First-principles data

| Formula | Space group | System | Theory | Remark | Result | expt. |
|---|---|---|---|---|---|---|
| Ag-Pd compound Ag4Pd | Ccce | - | TPSS | - | D(E) averaged from about 0.2 eV below to about 0.2 eV above E_F 0.286 states/eV per atom | - |
| Fe-Co-Pt compound Fe2CoPt | Pmm2 | - | EAM (force field) | doubtful: it relaxed to a cell whose proportions differ from the given one's by over 8% | G_VRH 78.27 GPa; modulus of elasticity (Hill average) 210.8 GPa; Poisson's ratio ν_H in the Hill approximation 0.347; polycrystalline P-wave velocity 5.063 km/s; v_t (polycrystal) 2.452 km/s; elastic-constant Debye temperature T_D 361.8 K | - |
| AuScAg2 | Fm-3m | on the lattice of AuScZn2 | PET-MAD-S 1.6 (machine-learned potential) | without LO-TO splitting | maximum zone-center phonon frequency (no LO-TO splitting) 242 cm^-1 | - |
| Fe5Co4Ni | P4/mmm | +0.5% biaxial strain in the (001) plane | PBEsol | - | D(E) averaged from about 0.2 eV below to about 0.2 eV above E_F 0.938 states/eV per atom; spin polarization near the Fermi level -70.11 %; highest spin moment of any atom 2.719 Bohr magnetons; E_strain 0.288 meV atom⁻¹; average in-plane stress (tensile positive) 1.078 GPa | - |
| MoReS2Se2 | Cm | +0.8% biaxial strain in the (100) plane | PBE | - | D(E) averaged from about 0.2 eV below to about 0.2 eV above E_F 0.442 states/eV per atom | - |
| hexagonal gallium(II) sulfide | - | - | MACE-MPA-0 (machine-learned potential) | doubtful: it includes the strain energy of another functional's geometry | heat of formation -0.65 eV/atom | formation enthalpy = -196 kJ/mol |
| Mg-Cu compound Mg2Cu5 | I4/mmm | ε_biax = +3% in the (001) plane, all other strains zero | PBE | - | average nearest-neighbor distance 2.655 angstrom; minimum distance from Mg to its nearest neighbors 2.775 angstrom; distance from magnesium to the furthest atom in its first coordination sphere 3.311 angstrom | - |
| TaNbC2 (tantalum niobium carbide) | R-3m | - | LDA | - | volume per atom 10.8 Å³/atom | - |
| SrCuOSe | Cmcm | - | PBEsol | - | D(E) averaged from about 0.2 eV below to about 0.2 eV above E_F 0.280 states/eV per atom; G_VRH 21.56 GPa; modulus of elasticity (Hill average) 56.71 GPa | - |
| Ti-Ta-Ru-Co compound TiTaRuCo | P4mm | ε_biax = +2% in the (110) plane | PBE | - | strain component in the direction normal to (110) -1.897 % | - |
| SnGeSi6 | P-42m | uniaxial [110] strain of +1.5% | PW91 | - | volume per atom 22.7 Å³/atom | - |
| Sn2SSe2Te | P3m1 | - | PBE+D3(BJ) | - | cell length a 3.854 angstrom; length of lattice vector c 12.00 angstrom; ρ 5.972 g/cm3; average nearest-neighbor distance 2.739 angstrom; minimum distance from S to its nearest neighbors 2.645 angstrom; distance from sulfur to the furthest atom in its first coordination sphere 2.645 angstrom | - |